Computed values

## Ge2 Pt1 S2 Te2 (C2/m), free-standing 2D crystal, 3L
LDA results
E_vac − E_VBM: 5.65 eV

## Ge1 Hg1 Se1 (P21/m), (010) surface, film thickness 4.0 Å
r2SCAN results
E_vac − E_VBM: 5.13 eV